Cu2Au3Al2 (C2/m) by r2SCAN → intraband plasma frequency 6.77 eV, Fermi-surface rms average of vF 10.0 ×10⁵ m/s, λ × ρ0 11.5 ×10⁻¹⁶ Ω m², min. plasma freq. 6.45 eV, largest principal plasma frequency 6.98 eV, best-axis ρλ 10.5 ×10⁻¹⁶ Ω m²
YCr2MoO6 (R3) by r²SCAN+U → absolute difference between majority- and minority-spin VBM energies 0.42 eV, fully spin-polarised energy range at the bottom of the conduction band 0.95 eV
Ca2Pt2Au (Immm) by r2SCAN → optical absorption per unit volume of a small spherical particle in water between 400 and 700 nm 18 μm²/μm³, optical absorption per unit volume of a small spherical particle in water between 700 and 1350 nm 8.5 μm²/μm³
K3LaCe2Se6 (C2/m, #12) by r²SCAN+rVV10 → E_above_hull 0.0 meV atom⁻¹, cohesive energy (E_coh) 4.71 eV per atom, ρ 4.46 g/cc
ScCuAs2 (P4/nmm, #129) by r2SCAN → imaginary part of the dielectric constant due to interband transitions at 3 eV 16, imaginary part of the dielectric constant due to interband transitions at 5 eV 8.6
LaPdAlSi2 (I-4m2, #119) by r2SCAN → mean imaginary dielectric constant ε₂ due to interband transitions at wavelengths of 800 to 2500 nm 33
Ba2Cu(AsO4)2 (C2/m, #12) by r2SCAN → band gap pressure coefficient 6.8 meV/GPa, computed hydrostatic deformation potential of the gap (dE_g/dlnV) -0.39 eV, computed volume deformation potential of the minimum direct band gap -0.60 eV, fractional change in magnetic moment per fractional change in volume 0.05, inverse volume compressibility 56.6 GPa
FeCo3B4 (Pm, #6) by r2SCAN → average Fe Bader charge 0.52 e, average Co Bader charge 0.24 e, average B Bader charge -0.31 e
YMg2Ni9 (R-3m, #166) by r2SCAN → saturation magnetization 0.24 T, electron spin polarisation at εF -49 %
Dy3Rh4Ge13 (Pm-3n, #223) by r2SCAN → enthalpy of formation -0.5 eV per atom
C17H15N3O3 (Cc, #9) by r²SCAN+rVV10 → E_above_hull 305 meV atom⁻¹, cohesive energy (E_coh) 5.04 eV per atom, ρ 1.48 g/cc
C24H24CoN6O4 (P-1, #2) by r²SCAN+rVV10 → elastic stiffness C45 2.4 GPa, elastic stiffness C46 2.4 GPa, elastic stiffness C56 -2.8 GPa
BaSrAu2 (P4/mmm) by r2SCAN → cell volume per atom 30 Å³ per atom
Nb3Ni5Sb5 (C2, #5) by r2SCAN → niobium 4d occupation number per atom 4.4, normalized first moment of the occupied Nb 4d projected density of states about the VBM -2.66 eV, nickel 3d occupation number per atom 8.8, normalized first moment of the occupied Ni 3d projected density of states about the VBM -2.32 eV, antimony 5s occupation number per atom 1.6, normalized first moment of the occupied Sb 5s projected density of states about the VBM -9.81 eV
orthorhombic BiTaO4 by r2SCAN → energy separation ΔE to the next valence band 0.00 eV
Ag2Zn (P-62m, #189) by r2SCAN → optical absorption per unit volume of a small spherical particle in water between 400 and 700 nm 14 μm²/μm³, optical absorption per unit volume of a small spherical particle in water between 700 and 1350 nm 3.2 μm²/μm³
Ca2AlSn2 (C2/m, #12) by r2SCAN → colour parameter L* 76, a* 1, b* coordinate in CIELAB colour space -5, chroma (C*ab) 5
Cs3HoY2Se6 (C2/m, #12) by r²SCAN+rVV10 shifted to the HSE06 gap → index of refraction at 589 nm for light polarized perpendicular to the ab-plane 2.35, refractive index along the a axis at 589 nm 2.44, index of refraction for b-polarized light (589 nm) 2.44
RhAsP (P21, #4) by r2SCAN → incompressibility 163 GPa
Fr2AmF8 (I4/mmm, #139) by r2SCAN → Vzz at the Fr nucleus 9.21 ×10²¹ V/m², ηQ(Fr) 0.00, Vzz at the F nucleus 13.6 ×10²¹ V/m², ηQ(F) 0.06
Na3Ba2PaSe6 (C2/m, #12) by r²SCAN+rVV10 → Vzz at the Ba nucleus 5.32 ×10²¹ V/m², ηQ(Ba) 0.36, Ba quadrupolar coupling constant CQ (absolute value) 30.4 MHz, highest Ba NQR frequency 15.5 MHz, Vzz at the Pa nucleus -5.41 ×10²¹ V/m², ηQ(Pa) 0.33
KIn2Br3 (I4/mmm, #139) by r²SCAN+rVV10 → Vzz at the K nucleus -0.26 ×10²¹ V/m², ηQ(K) 0.00, K quadrupolar coupling constant CQ (absolute value) 0.383 MHz, highest K NQR frequency 0.192 MHz, Vzz at the In nucleus 1.00 ×10²¹ V/m², ηQ(In) 0.00
K3LiPu2O9 (P-3m1, #164) by r2SCAN → basal-plane hole effective mass 4.4 m_0, m*h,∥c 1.6 m_0
HfTi2Ni2Pd2As4 (Pm, #6) by r2SCAN → average Hf Bader charge 1.72 e, average Ti Bader charge 1.45 e, average Ni Bader charge -0.11 e, average Pd Bader charge -0.59 e, average As Bader charge -0.81 e